Relaxed structures from a DFT study of the recoil ejection of Br from the surface of initially bare Si(100), with buckled dimers (p(2×2)), then modified (added Br: 13.5 per nm²)

They can include metastable forms, forms that only their symmetry keeps from distorting, and reference structures, such as a clean host or a free molecule. Many lattices were held, and may come from another functional. Learned potentials proposed many of the starting structures, and made any amorphous part.

A slab (16 Br, 16 H and 56 Si atoms), relaxed in r2SCAN with the first 32 atoms held:
88
Lattice="10.8715 0 0 0 10.8715 0 0 0 29.1" pbc="T T F"
H 0.814 0.797 2.007
H 6.227 0.815 2
H 1.92 1.904 2.007
H 7.338 1.927 2
H 3.515 3.532 2.007
H 8.969 3.509 2
H 4.622 4.638 2.007
H 10.08 4.62 2
H 6.25 6.233 2.007
H 0.791 6.251 2
H 7.356 7.339 2.007
H 1.903 7.362 2
H 3.533 8.945 2
H 8.951 8.968 2.007
H 4.644 10.056 2
H 10.057 10.074 2.007
Si 0 0 2.929
Si 5.436 0 2.929
Si 2.718 2.718 2.929
Si 8.154 2.718 2.929
Si 0 5.436 2.929
Si 5.436 5.436 2.929
Si 2.718 8.154 2.929
Si 8.154 8.154 2.929
Si 4.077 1.359 4.287
Si 9.513 1.359 4.287
Si 1.359 4.077 4.287
Si 6.795 4.077 4.287
Si 4.077 6.795 4.287
Si 9.513 6.795 4.287
Si 1.359 9.513 4.287
Si 6.795 9.513 4.287
Si 8.147 0.007 5.572
Si 5.424 2.729 5.616
Si 2.67 5.483 5.592
Si 10.867 2.732 5.691
Si 8.186 5.413 5.654
Si 0.021 8.133 5.665
Si 5.421 8.158 5.691
Si 2.74 10.841 5.654
Si 6.805 1.348 6.921
Si 4.019 4.134 6.873
Si 9.486 9.541 6.903
Si 1.393 1.332 6.987
Si 6.823 6.761 6.987
Si 9.541 4.123 7.12
Si 1.382 6.77 7.086
Si 4.029 9.484 7.12
Si 5.479 0.018 8.34
Si 8.136 2.673 8.338
Si 2.757 2.752 8.265
Si 5.401 5.396 8.262
Si 8.202 8.147 8.27
Si 0.011 10.822 8.271
Si 0.078 5.444 8.572
Si 2.708 8.074 8.572
Si 4.578 1.881 9.432
Si 6.272 3.575 9.43
Si 9.522 1.294 9.597
Si 9.956 7.363 9.63
Si 0.791 9.069 9.633
Si 6.862 9.506 9.599
Si 1.517 3.966 9.845
Si 4.189 6.636 9.845
Si 8.475 10.554 10.904
Si 10.843 2.606 10.997
Si 5.549 8.182 10.998
Si 2.932 5.222 11.309
Br 3.863 1.788 11.546
Br 6.369 4.289 11.542
Si 10.131 8.892 11.472
Br 9.646 4.126 12.077
Br 1.432 6.724 12.066
Br 4.028 9.384 12.071
Br 7.358 0.798 12.473
Br 0.645 1.123 12.532
Br 7.024 7.513 12.543
Si 3.544 4.615 13.615
Si 10.305 8.722 13.915
Br 1.591 3.996 14.492
Br 4.143 6.572 14.497
Br 9.793 6.697 14.664
Br 1.456 9.244 14.663
Br 4.543 1.081 14.936
Br 7.078 3.649 14.939
Br 8.958 10.062 15.04
Si 4.905 3.26 15.056
Br 4.289 3.86 17.097
